At the DFT (PBEsol) level, Zr5Ta3Si8 (Pmm2, orthorhombic) (remark: doubtful: it includes the strain energy of another functional's geometry) shows a formation energy per atom of -0.48 eV atom⁻¹. At the r2SCAN meta-GGA level, Zr2CaBaO6 (P4/mmm, tetragonal) (remark: doubtful: it includes the strain energy of another functional's geometry) shows a formation energy per atom of -3.54 eV atom⁻¹. At the SevenNet-l3i5+D3(BJ) (machine-learned potential) level, TaLaSn2O6 (C2/m, monoclinic) shows a formation energy per atom of -2.35 eV atom⁻¹. According to DFT (PBEsol), GdCe2O3 (P-3m1, trigonal) has a formation energy per atom of -2.95 eV atom⁻¹.